cubic BaF2, neutral Li interstitial (Li_{i}), supercell size: 24 atoms, chemical potential limit: Ba-rich by PBEsol+D3 (remark: doubtful: it includes the strain energy of another functional's geometry) -> formation energy 1.98 eV
ordered ScSb3Se0.5S0.5Te5, isolated sheet by GGA-PBEsol -> formation energy -0.35 eV per atom
Sr2TiSnO6(100) slab (I4/m), 5.6-Å-thick slab by HSEsol -> calculated band gap 4.54 eV
PbSiAs2 (R3m), isolated sheet, thickness 1 layer by DFT-LDA (remark: doubtful) -> electron affinity 3.71 eV
Si2CGe(10-10) slab (P6_3mc), 5.9-Å-thick slab by GGA-PBEsol -> mean distance to the nearest neighbour 2.015 Å, distance between the film's outermost nuclei 6.226 Å, shortest distance between two atoms 1.812 Å
hexagonal diamond Si (P63/mmc), (0001) surface, 12.6 Å film, hydrogen-capped by GGA-PBEsol -> electron affinity 3.90 eV
MgNi2Sn (Fm-3m), (110) surface, 8.7 Å film by GGA-PBE -> work function 4.10 eV
ThGeSe (I4/mmm), Ga incorporated on the Ge sublattice (Ga_{Ge}), 1 out of 10 by r²SCAN (remark: doubtful) -> substitution energy 0.52 eV